Calculated properties

| Compound | Space group | Theory | Remark | Magnetic moment [μ_B/atom] |
|---|---|---|---|---|
| PtW2Ta | P4/nmm | r2SCAN | - | 0.0 |
| SnPt3HfSc2Sb2 | I-4m2 | r2SCAN+rVV10 | - | 0.0 |
| SnSc2Y2SiO | C2/m | r2SCAN | - | 0.2 |
| Nb8Sr3CsO16 | P-1 | r2SCAN | - | 0.0 |
| MoNi2O6 | Pbcn | r2SCAN+U | - | 0.0 |
| In7Pd16La6 | Fm-3m | r2SCAN | the magnetic order is undecided | 0.0 |
| Ti19Zn10O48 | P2/m | HSE06 | - | 0.0 |
| Pt3Ni5 | R-3m | r2SCAN | the magnetic order is undecided | 0.6 |
| Rh4Pd2Be5 | I4mm | r2SCAN | - | 0.0 |
| K2Sb4O11 | Pmma | r2SCAN | - | 0.0 |
| ZnGeO3 | Pnma | r2SCANh | - | 0.0 |
| SnHf7B12Sb | P3m1 | PBEsol | - | 0.0 |
| TiSrN2 | P4/nmm | r2SCAN+rVV10 | - | 0.0 |
| Zn9Ni4Ca | I4/mcm | r2SCAN | - | 0.0 |
| TiLuN2 | R-3m | r2SCAN | - | 0.0 |
| W7Na16TeO32 | P-43m | r2SCAN | - | 0.0 |
| Ti3Bi4O12 | I-43d | r2SCAN | - | 0.0 |
| Mg3N2 | R-3 | r2SCAN | - | 0.0 |
| Al5Ga4Sb9 | C2 | r2SCAN+rVV10 | - | 0.0 |
| La4RbSb2AsTe2 | R3m | r2SCAN+rVV10 | - | 0.0 |
| AlSc3O6 | R3 | HSE06 | - | 0.0 |
| Cd30SiSe32 | P-43m | r2SCAN+rVV10 | - | 0.0 |
| Ta2SrO6 | R32 | HSE06 | - | 0.0 |
| Hf4Y2BaS12 | C2/m | r2SCAN+rVV10 | - | 0.0 |